First-principles data

[Sr(NH2OH)(OH)(H2O)6]⁺(aq), dodecahedral, singlet, ligand bound by 1 amine N, protonated at O on N; ligand, in any protonation state: hydroxylamine / ωB97M-V/SMD//B3LYP-D4 with no outer waters / intrinsic atomic orbital charge on Sr 1.78 e / intrinsic atomic orbital charge on the NH2OH ligand -0.14 e / mean intrinsic atomic orbital charge per water ligand 0.02 e / intrinsic atomic orbital charge on the hydroxide ligand -0.79 e / intrinsic atomic orbital charge on the most positive H 0.423 e
N on O's site near the interface of SiO2 on the polar faces of Al0.25Ga0.75N, 1.1 Å into the amorphous SiO2 from interface 1, the metal face, (0001), of Al0.25Ga0.75N against SiO2, at a site bonded to 1 Al + 1 Si / DFT-HSE06 (remark: one site in one model) / net spin moment (charge state -1) 0.00 μB / length of the N atom's shortest bond, to Si (charge state -1) 1.659 Å / intrinsic atomic orbital (IAO) charge of the N atom (charge state -1) -1.17 e
Ga2O3 in the amorphous phase, Ga atom (bonded to 5 O; 3.66 Å from the defect) at an O vacancy (charge +2; the missing O was bonded to 3 Ga; nearest metals Ga at 1.6 Å, Ga at 2.1 Å, Ga at 2.2 Å, Ga at 3.1 Å and Ga at 3.3 Å) / HSE06 on r2SCAN geometries (remark: such values missed their lab check; a learned potential made the glass; includes a lasting rearrangement of the glass) / quadrupole coupling C_Q of ⁷¹Ga 5.7 MHz
cubic hafnium mononitride [Fm-3m, cubic], interstitial C, energetically preferred site, relative to C in diamond / PBEsol on rescaled r2SCAN geometries (remark: not checked against measurements) / solution energy (without zero-point energy) 4.36 eV
zinc blende ZnS [F-43m, cubic], interstitial Mg, μi = μi(pure element) for every species / rev-vdW-DF2 with HSE06 band edges (remark: a lower state may be missing; not checked against measurements) / formation energy with Fermi level in mid gap 0.89 eV / most stable charge with Fermi level in mid gap 2 e
clean Co(0001), ordered monolayer of the phosphonic acid C18H39O3P (R-PO(OH)2 → RPO3H* + ½ H2, R = octadecyl), 3.81 molecules/nm², 1 per cell / optB88-vdW on rev-vdW-DF2 geometries (remark: not checked against measurements) / reaction energy per molecule (from the uncoated surface and the gas, negative if favourable) -3.79 eV
magnesium aluminum oxide spinel, interstitial Pt / DD-RSH-CAM (remark: a lower state may be missing; spin-orbit coupling matters here, and is left out; less sure for a partly filled d or f shell; the host's gap may be too wide; the guest may have taken a host atom's site; this method missed its lab check) / transition level above valence band (+4/+2) 3.53 eV / transition level below conduction band (+4/+2) 5.71 eV
hydroxylated monoclinic HfO2(001), with 7.6 bridging OH per nm², then modified (OH replaced by Br: 0.9 per nm²), recoil ejection of HfBr from the surface, one trajectory at 0 K in a 1.06 nm² cell, HfBr recoiling as a unit along the outward normal with 17.0 eV, with 6 Hf-O bonds to the surface and Hf 2.44 Å under the highest atom, departing fragment: kicked atoms with clinging ligands, less any broken away / r2SCAN molecular dynamics (remark: may be off, as the trajectory didn't conserve energy well) / force pulling the departing fragment back (at 14.8 fs) 5.39 eV/Å / force pulling the departing fragment back (at 31.3 fs) 4.31 eV/Å / force pulling the departing fragment back (at 47.8 fs) 4.37 eV/Å / force pulling the departing fragment back (at 65.8 fs) 4.29 eV/Å / force pulling the departing fragment back (at 88.3 fs) 5.72 eV/Å / force pulling the departing fragment back (at 115.3 fs) 3.35 eV/Å
antiferrodistortive strontium titanium oxide, Al dopant on a Ti site adjacent to interstitial H, charge +1, spin 1/2, about C1 symmetry, nucleus: O with 1 H at 1.82 Å, 1 Al at 1.89 Å, 1 Ti at 2.22 Å and 3 Sr at 2.71 to 2.86 Å, 2.37 Å from the atom with the most spin / PBEsol on HSE06 geometries (remark: some of the distortion may be the host's own) / isotropic ¹⁷O hyperfine coupling a -24.4 MHz / axial ¹⁷O hyperfine coupling b (A∥ = a + 2b) -52.1 MHz / quadrupole coupling eQVzz/h of ¹⁷O -4.74 MHz / net spin on the atom (in its Voronoi cell) 0.346 electrons
a free-standing (010) film of 6 cation layers cut from monoclinic (P21/c) ZrO2, with 1 × (3 O replaced by 2 N) on each face per 27 Å² cell / HSE06 on r2SCAN+rVV10 geometries (remark: not checked against measurements) / surface energy (mean of both faces, relative to the crystal and free NH3 and H2O at 0 K) 4.55 J/m² / energy relative to the bulk monoclinic (P21/c) phase and free NH3 and H2O at 0 K 1268.2 meV per cation / energy change from the bare film (per 3 O replaced by 2 N, taking up NH3 and giving off H2O, negative if favorable) 5.441 eV / change in ionisation energy from the bare film (from the bulk band edge, mean of both faces) -2.13 eV
α-As2Te3 [C2/m], interstitial Ag, in the growth that favours it most, with chemical potentials relative to the elements of -0.12 eV for Ag / r2SCAN+rVV10 with HSE06 band edges (remark: a lower state may be missing; not converged with the cell's size; not checked against measurements) / formation energy with Fermi level at valence band top (charge +3) 0.40 eV
gaseous FeCpMe(CO)2, name: dicarbonyl(cyclopentadienyl)(methyl)iron / ωB97M-V without VV10//ωB97X-D3(BJ) (remark: not checked against measurements) / mean static electronic polarizability 17.7 Å³
otherwise clean AlAs(110), reaction C2H5* + H* → C2H6(g) (recombinative desorption) at two top atoms that face each other across a trough (Al-C2H5 and As-H), 1.36 nm² cell / r2SCAN+rVV10 (remark: not checked against measurements) / reaction energy (to the separated products) -0.42 eV / reaction energy (to the adsorbed products, before desorption) -0.70 eV / desorption energy of the gaseous product 0.29 eV
pristine (110) face of RuAl, ordered monolayer of the carboxylic acid C11H5F17O2 (R-COOH → RCOO* + ½ H2, R = 1H,1H,2H,2H-perfluorodecyl), 2.66 molecules/nm², 1 per cell / optB88-vdW on rev-vdW-DF2 geometries (remark: not checked against measurements; r2SCAN+rVV10's magnetism here may be an artefact) / reaction energy per molecule (from the uncoated surface and the gas, negative if favourable) -2.54 eV
C2H4 on mono-F-terminated Si(100)-(2×1), both dimer atoms carrying one F each, coverage 0.85 per nm², reacted: 2 of its C on 1 Si, inserted into a surface bond, and in the surface 1 Si-Si bond opened / r2SCAN+rVV10 (remark: not checked against measurements; other products may be lower) / reactive adsorption energy from the gas (negative if exothermic) -1.87 eV
Al substituting for Mo at the coincidence interface of tetragonal MoSi2(110) with Si-terminated 3C-SiC(111), solute replacing the most compressed Mo atom, one per 0.71 nm², 4:9 surface-cell coincidence, 0.1° rotation, strain on SiC -2% and -2.3% / DFT-r2SCAN (remark: not checked against measurements; an idealized interface, with no sites tried inside the SiC) / segregation energy from a substitutional site in bulk MoSi2 (negative if bound) -0.77 eV
hexagonal Ti2AlC [P6_3/mmc, hexagonal], Fe dopant on a C site / PBEsol on r2SCAN geometries (remark: not checked against measurements) / solution energy (against bulk Fe and diamond) 4.79 eV
zircon-type hafnium orthosilicate, P dopant on a Si site adjacent to a P dopant on a Si site, charge -1, spin 1/2, about C1 symmetry, nucleus: Si with 4 O at 1.61 to 1.63 Å, 5.48 Å from the atom with the most spin / DFT-HSE06 (remark: this charge is never the stable one; the isotropic part lacks core polarization) / isotropic ²⁹Si hyperfine coupling a -2.23 MHz / axial ²⁹Si hyperfine coupling b (A∥ = a + 2b) -0.22 MHz
Ruddlesden-Popper phase Ba4Ti3O10, stress-free, space group Fmm2, the ideal Ruddlesden-Popper cell's axes a ≤ b / PBEsol on r2SCAN+rVV10 geometries (remark: this method missed its lab check) / optical permittivity along a 5.58 / optical permittivity along b 5.58 / optical permittivity along c 5.63
C_i near SiO2 on polar-face 4H-SiC (model 3), 1.9 Å deep on the 4H-SiC side of interface 1, Si-face 4H-SiC(0001)/SiO2, 1 C + 2 Si bonds at q = +2, 4 Si bonds at q = -2 / DFT-HSE06 (remark: one site in one model; the defect moves or rebonds away from this site; its depth differs with its charge) / net spin moment (charge state -2) 0.00 μB / length of the C atom's shortest bond, to Si (charge state -2) 1.843 Å / intrinsic atomic orbital (IAO) charge of the C atom (charge state -2) -1.06 e
reaction HfCpCl2* → HfCl2* + (Cp)* on Si-terminated HfSi(210) (axes b < c < a) / optB88-vdW//rev-vdW-DF2 (remark: this method puts whole depositions too far uphill) / reaction energy (each species adsorbed separately) 0.84 eV
Nb2N [P-31m], Ge migration by the vacancy mechanism, on Nb's site, paired with a vacancy of Nb / RPBE on r2SCAN geometries (remark: the same calculation in r2SCAN missed its lab check) / activation energy of diffusion at a fixed vacancy concentration 2.37 eV
bare Rh(111), O atom (in Cl3MoO; bonded to Mo) of the adsorbed product of the step MoOCl4 → MoOCl3* + Cl*, coverage 1.01 per nm² / r2SCAN on r2SCAN+rVV10 geometries (remark: the product may have lower forms) / Bader charge of O (ground state) -0.76 e / Bader charge of O (with the core hole, counting its charge) -0.58 e / adsorbate's gain of Bader electrons with the core hole (which overstates the charge transfer) 0.94
cluster of 3 cobalt atoms on a (100)-oriented Si0.5Ge0.5 substrate whose (2×1) surface is passivated with one H per dimer atom, minimum-energy geometry found, adsorbate–surface reaction allowed / rev-vdW-DF2 (remark: the same calculation in r2SCAN+rVV10 missed its lab check; an atom lies within the surface; it reacts with the surface, and a lower structure may well be missing) / binding energy per atom against isolated adatoms (positive if bound) 0.60 eV
gaseous RuOF3, name: trifluorooxoruthenium / G0W0@ωB97X-D3(BJ)//ωB97X-D3(BJ) (remark: not checked against measurements) / binding energy of occupied level 13 (counted from the highest, with levels of like energy grouped) 18.1 eV / binding energy of occupied level 14 (counted from the highest, with levels of like energy grouped) 31.4 eV / binding energy of occupied level 15 (counted from the highest, with levels of like energy grouped) 36.3 eV
Ge(111), with one H on each top Ge atom, etch step (*Ge)2GeBr2 + Br(g) → (*Ge)GeBr3 + *Ge• (Br• breaking the Ge-Ge back bond; once the site has reacted with 1 HBr), 1.25 nm² cell / r2SCAN+rVV10 (remark: not checked against measurements; its electronic state is in doubt; without the halogen atom's spin-orbit coupling) / reaction energy (from the separated reactants to the product) -1.26 eV
α-Al2O3 [R-3c], F on O's site next to La on Al's site, charge 0, spin 1/2, about C1 symmetry / DD-PBE0 on HSE06 geometries (remark: this charge is never the stable one) / net spin on all the Al atoms 0.42 electrons / net spin on all the F atoms 0.13 electrons / net spin on all the La atoms 0.19 electrons / net spin on all the O atoms 0.27 electrons
HCO adsorbed on Ru(0001) precovered with 11.8 F per nm², 1.02 nm² cell / r2SCAN+rVV10//rev-vdW-DF2 (remark: the same calculation in rev-vdW-DF2 missed its lab check on clean surfaces; an adsorbed state may be short-lived) / change in adsorption energy from the clean surface (positive if weaker) 0.90 eV
4H-silicon carbide, Sc dopant on a Si site adjacent to a vanadium dopant on a Si site, 4H polytype, charge -1, spin 1/2, on the quasi-cubic site of Si and the quasi-cubic site of Si, about C1 symmetry, nucleus: V with 4 C at 1.88 to 2.00 Å, part of the defect and with the most spin / DD-PBE0 on HSE06 geometries (remark: not checked against measurements) / quadrupole coupling eQVzz/h of ⁵¹V -4.29 MHz
clean W(110), surface W atom (bonded to 10 W, and to 2 C of the adsorbate; 0.1 Å above the adsorbate-free surface's top heavy atom) beside intact adsorbed ZrCp(NMe2)3, surface coverage 0.88 nm⁻² / r2SCAN on r2SCAN+rVV10 geometries (remark: partly dissociated, with a bond stretched by over 18%) / Bader charge of W (ground state) 0.28 e / Bader charge of W (with the core hole, counting its charge) -0.31 e
aqueous-phase scission of the indium–nitrogen bond in InCl2(H2O)-NHIn(OH)2(H2O) (a molecular model for InN) by the HF2⁻ ion, 3 additional explicit water molecules, 1 M etchant, pathway in which the metal first binds the incoming group / ωB97M-V/SMD//B3LYP-D4 (remark: this method missed its lab check; the metal has fewer neighbors than in many solids, so may react far more easily than its film; the metal may hold too few waters; ωB97M-V's barriers on metals are below measured ones; forms with a further bridge, which can be much lower, were left out) / Gibbs energy barrier at 25 °C (largest rise from the reactants or any minimum reached first, even off the path) 69.3 kJ/mol / log10 of the Eyring rate per bond in s⁻¹ (25 °C, 1 mol/L of etchant) 0.7
O interstitial near the amorphous HfO2/monolayer WS2 interface, 0.3 Å into the monolayer WS2 from interface 1, bonded to 3 Hf at charge +1, bonded to 3 Hf at charge -2 / HSE06+D3(BJ) (remark: one site in one model; includes a wider rearrangement of the stack; the defect moves or rebonds away from this site; not converged with the cell's size; its depth differs with its charge; this method missed its lab check) / effective correlation energy U (charge 0) 3.41 eV / effective correlation energy U (charge -1) -2.22 eV